First-principles data

orthorhombic B<sub>4</sub>PAsSb<sub>2</sub> in Pmm2, No. 25 by HSE06 => theoretical direct band gap 0.893 eV
rhombohedral Mg<sub>2</sub>NH in R-3m, No. 166 by GW (G0W0@HSE06) => theoretical E<sub>g</sub> 2.63 eV
trigonal AlMo<sub>2</sub> in P-3m1, No. 164 by HSE06 => DOS near E<sub>F</sub> (about ±0.2 eV) 0.379 states/eV per atom, average band velocity magnitude at E<sub>F</sub> 7.314 10⁵ m/s, polycrystalline shear modulus in the Voigt-Reuss-Hill approximation 103.2 GPa, Hill Young's modulus E<sub>H</sub> 268.5 GPa, elastic stiffness coefficient c<sub>11</sub> 399.3 GPa, elastic stiffness coefficient c<sub>12</sub> 178.6 GPa
zinc-blende boron phosphide in F-43m, No. 216 by r2SCAN+D3(BJ)-ATM => mean high-frequency relative permittivity 8.737, n<sub>∞</sub> (orientational average) 2.956, birefringence (n<sub>e</sub> − n<sub>o</sub>) 0.000 [measured: electronic permittivity = 8.2 (zinc-blende), refractive index = 3.26 (at 514.5 nm, 298 K, Brewster angle)]
orthorhombic AgLiTe in Cmme, No. 67 by SCAN => mean atomic volume 26.7 Å³ per atom
orthorhombic Nb<sub>2</sub>Ta in Cmmm, No. 65 by r2SCAN+D3(BJ) => mean atomic volume 17.7 Å³ per atom
cubic PdNbTi<sub>2</sub> in Fm-3m, No. 225 by HSE06 => elastic stiffness coefficient c<sub>44</sub> 36.92 GPa, Hill-averaged Poisson ratio 0.348, longitudinal sound speed in the polycrystalline material 5.503 km s⁻¹, transverse acoustic velocity v<sub>T</sub> in polycrystalline form 2.656 km s⁻¹, Debye temperature Θ<sub>D</sub> from the average sound velocity 353.7 K
Au6SnSb in Fm-3m by PET-OMat-S (machine-learned potential) => incompressibility 95 GPa
trigonal Ga<sub>3</sub>NPSb in P3m1, No. 156, at 6 GPa by MACE-MPA-0 (machine-learned potential) (remark: doubtful: it relaxed to a cell whose proportions differ from the given one's by over 8%; without LO-TO splitting) => highest-frequency Γ mode without LO–TO splitting 441 1/cm
hexagonal VMoS<sub>4</sub> in P-6m2, No. 187 by SCAN => DOS near E<sub>F</sub> (about ±0.2 eV) 0.153 states/eV per atom, spin polarisation near the Fermi level -71.44 %, largest local magnetic moment (spin contribution) 1.004 μ_B
KNa2TlBrCl3 in Pm, -3% biaxial strain in the (001) plane by HSE06 => mean atomic volume 27.8 Å³ per atom
tetragonal Ru<sub>3</sub>Nb<sub>2</sub>Y in P4/mmm, No. 123 by LDA => DOS near E<sub>F</sub> (about ±0.2 eV) 0.921 states/eV per atom